DFT results

| Formula | Space group | Case | Method | Remark | Result |
|---|---|---|---|---|---|
| rock-salt NiO(110) | - | film thickness 5.7 Å | optB86b-vdW | doubtful | density of states within about 0.2 eV of the Fermi level 1.025 states/eV per atom |
| fcc La(001) | Fm-3m, #225 | film thickness 12.8 Å | PBEsol | doubtful | density of states within about 0.2 eV of the Fermi level 1.445 states/eV per atom |
| Pt<sub>2</sub>AuAg(010) | C2/m, #12 | film thickness 8.4 Å | WC | - | density of states within about 0.2 eV of the Fermi level 0.762 states/eV per atom |
| C49 TiSi<sub>2</sub>(001) | Cmcm, #63 | film thickness 5.4 Å | LDA | - | density of states within about 0.2 eV of the Fermi level 0.511 states/eV per atom |
| ZnAl<sub>3</sub>C<sub>3</sub>(11-20) | R3m, #160 | film thickness 6.8 Å | r2SCAN | - | density of states within about 0.2 eV of the Fermi level 0.412 states/eV per atom |
| HfNbN2 | C2/m | (010) surface, 4.6 Å film | r2SCAN | - | density of states within about 0.2 eV of the Fermi level 0.672 states/eV per atom |
| WGeSi(110) | I4mm, #107 | film thickness 11.6 Å | PBEsol | - | density of states within about 0.2 eV of the Fermi level 0.630 states/eV per atom |
| AuAg<sub>3</sub> | - | film with its surfaces parallel to the (0001) planes, ca. 10 Å thick, outermost silver exchanged for copper | LDA | doubtful | density of states within about 0.2 eV of the Fermi level 0.310 states/eV per atom |
| Pd<sub>2</sub>PtCo<sub>3</sub>O<sub>6</sub> | - | film with its surfaces parallel to the (100) planes, thickness ≈ 13 Å, indices referred to the ordered cell | PBE+U | - | density of states within about 0.2 eV of the Fermi level 0.349 states/eV per atom |
| gamma-CuTi-type ZrAg(001) | - | film thickness 13.1 Å | PBEsol | - | density of states within about 0.2 eV of the Fermi level 1.026 states/eV per atom |
| YNbPd | I4mm | - | PBEsol | - | density of states within about 0.2 eV of the Fermi level 0.904 states/eV per atom; mean Fermi velocity 2.583 10⁵ m/s; shear modulus (Hill average) 36.10 GPa; Young's modulus (Hill average) 95.48 GPa; elastic constant C11 126.4 GPa; elastic constant C12 60.33 GPa |
| CoNiGeSi(010) | Pmn2<sub>1</sub>, #31 | film thickness 15.8 Å | optB86b-vdW | - | density of states within about 0.2 eV of the Fermi level 0.557 states/eV per atom |
| NiIn2 | I4/mcm | (101) surface, 6.3 Å film | r2SCAN | doubtful | density of states within about 0.2 eV of the Fermi level 0.588 states/eV per atom |
| Ti<sub>2</sub>SiTe<sub>6</sub>(010) | C2/m, #12 | film thickness 5.4 Å | PBE | - | density of states within about 0.2 eV of the Fermi level 0.895 states/eV per atom |
| arsenolamprite (As) | - | two-dimensional (2D) nanosheet, 3-layer-thick film | LDA (VWN) | - | density of states within about 0.2 eV of the Fermi level 0.080 states/eV per atom |
| W3Ag | Pm-3m | (111) surface, 4.6 Å film | PBEsol | - | density of states within about 0.2 eV of the Fermi level 1.376 states/eV per atom |
| fluorite-type PtSn<sub>2</sub>(111) | Fm-3m, #225 | film thickness 7.4 Å | PBEsol | - | density of states within about 0.2 eV of the Fermi level 0.508 states/eV per atom |
| Y<sub>2</sub>C electride(11-20) | - | film thickness 10.7 Å | PBEsol | - | density of states within about 0.2 eV of the Fermi level 0.826 states/eV per atom |
| hcp Ru | P63/mmc | (10-10) surface, 9.3 Å film | LDA (VWN) | - | density of states within about 0.2 eV of the Fermi level 1.275 states/eV per atom |
| alpha-Ca(110) | - | film thickness 9.6 Å | PBEsol | - | density of states within about 0.2 eV of the Fermi level 1.373 states/eV per atom |
| NaCl-type ScS(110) | - | film thickness 14.6 Å | r2SCAN | - | density of states within about 0.2 eV of the Fermi level 0.553 states/eV per atom |
| HfZrC2 | P4/mmm | - | AM05 | - | density of states within about 0.2 eV of the Fermi level 0.144 states/eV per atom |
| Pt2Mo-type VNi<sub>2</sub>(001) | Immm, #71 | film thickness 15.0 Å | LDA | - | density of states within about 0.2 eV of the Fermi level 1.082 states/eV per atom |
| Ni<sub>2</sub>AsBi(11-20) | P-6m2, #187 | film thickness 7.6 Å | PBE+rVV10L | - | density of states within about 0.2 eV of the Fermi level 0.632 states/eV per atom |